Calculated properties

Task: estimate the DFT (r2SCAN) result for Ni2CuAuN (space group P4/mmm).
Answer: states at the Fermi level 0.49 per eV per atom

Task: estimate the DFT (r2SCAN) result for Y2Zr3Sn4 (space group P21/c).
Answer: states at the Fermi level 0.65 per eV per atom

Q: What does DFT (r2SCAN) give for Cu2 Ir3 (space group R3̄m)?
A: The states at the Fermi level is 0.77 per eV per atom.

Q: What does DFT (r2SCAN) give for Bi4 Ca3 Pd7 (space group C2/m)?
A: The states at the Fermi level is 0.41 per eV per atom.

Task: estimate the DFT (r2SCAN) result for B1 Ga1 Pt3 (space group R32).
Answer: states at the Fermi level 0.23 per eV per atom

Task: estimate the DFT (r2SCAN) result for Ag6 Al3 Ca2 (space group R3̄c).
Answer: states at the Fermi level 0.40 per eV per atom

Task: estimate the DFT (r2SCAN) result for Mg3 Rh13 (space group Amm2).
Answer: states at the Fermi level 1.10 per eV per atom

Q: What does DFT (r2SCAN) give for P1 Pt8 Sr2 (space group Amm2)?
A: The states at the Fermi level is 0.40 per eV per atom.

Task: estimate the DFT (r2SCAN) result for Al5 Ir1 Rh4 (space group P4/mmm).
Answer: states at the Fermi level 0.22 per eV per atom

Q: What does r²SCAN+rVV10 give for As1 Ge2 La6 Te3 (space group C2/m)?
A: The states at the Fermi level is 0.23 per eV per atom.

Task: estimate the DFT (r2SCAN) result for Pt1 Zr4 (space group I4/m).
Answer: states at the Fermi level 0.86 per eV per atom

Task: estimate the r²SCAN+rVV10 result for Ag3 Ba2 Li1 Sb4 (space group P4̄m2).
Answer: states at the Fermi level 0.31 per eV per atom